{"formula": "FePd₃Pt₅", "sg": "Imm2, No. 44", "case": "spins ferromagnetic", "xc": "HSE06", "calculated bandgap [eV]": 0.00}
{"formula": "CaB2Se4", "sg": "I4/m", "xc": "RS-DDH", "calculated minimum direct band gap [eV]": 3.646}
{"formula": "Mo3PbO8", "sg": "Immm", "xc": "HSE06", "maximum atom-resolved spin moment [Bohr magnetons]": 1.644}
{"formula": "LaInTeSe", "sg": "R3m, No. 160", "xc": "PBEsol+SOC", "mh* (harmonic average over directions) [m_0]": 0.227}
{"formula": "DyAgCu3Au", "sg": "R3m", "xc": "r2SCAN", "spin polarisation in the vicinity of the Fermi level [%]": -41.66, "maximum atom-resolved spin moment [Bohr magnetons]": 4.662}
{"formula": "In2SnGeSe4", "sg": "P2/m", "xc": "r2SCAN", "electronic DOS in a window of about ±0.2 eV centered on the Fermi energy [states/eV per atom]": 0.408}
{"formula": "FeCo₃Ni₃", "sg": "P6₃/m, No. 176", "case": "-1.2% biaxial strain in the (0001) plane", "xc": "EAM (force field)", "ΔE vs. the undeformed cell [meV/atom]": 3.714, "mean biaxial stress (tension positive) [GPa]": -4.670}
{"formula": "Ba2Ga3Al4Ge", "sg": "P-4m2", "case": "+4.5% biaxial strain in the (001) plane", "xc": "r²SCAN+SOC", "remark": "doubtful", "ΔE vs. the undeformed cell [meV/atom]": 28.50}